Computed values

According to HSE06 hybrid DFT, Cu2Ni (I4/mmm) (-1.6% uniaxial strain along [110]) has a volume of 11.3 A^3/atom.
According to evGW@r2SCAN, InPS3Se (P1) has a computed minimum direct band gap of 4.042 eV.
At the PET-MAD-S 1.6 (machine-learned potential) level, AsLaRu2Si (I4mm) (-0.5% biaxial strain in the (001) plane) (remark: without LO-TO splitting) shows a highest-frequency Γ mode without LO–TO splitting of 333 cm^-1.
According to HSE06 hybrid DFT, D019 GeMn3 (+2.4% biaxial strain in the (0001) plane) has a volume of 17.0 A^3/atom.
According to DFT-LDA, ordered AlP0.75As0.25 (Amm2) has a volume of 20.6 A^3/atom.
According to r2SCAN meta-GGA, beta-GeO8P2Sr (+0.5% uniaxial strain along [010]) has a total energy per atom referenced to zero strain of 0.224 meV atom⁻¹ and a uniaxial normal stress (compression negative) of 1.175 GPa.
According to AM05, δ-Al3Pd2 has a lowest zone-centre optic mode frequency (negative when imaginary) of 149.4 cm^-1.
According to r2SCAN meta-GGA, Ge5Sb3 (Pm-3m) (remark: doubtful: the cell and its end members may not have kept one structure) has a ΔE_mix vs. R-3m Sb and R-3m Ge of 42.87 meV atom⁻¹.